compound  functional  nearest-neighbor Ga distance at the lowest-energy site [angstrom]  adatom height at the lowest-energy site, relative to the outermost atom of the clean surface [angstrom]  Bader charge q in the most favorable site [e]  absolute Hirshfeld spin moment of the adatom at its most stable site [μ_B]
isolated Al adatom on the bare GaAs(110) surface  r²SCAN+rVV10  2.63  1.05  0.81  0.44